At the r2SCAN level, Ba3SSe2 (space group Immm, orthorhombic) ([001], [100] shear strain component = +3%) shows a calculated min. direct gap of 2.567 eV.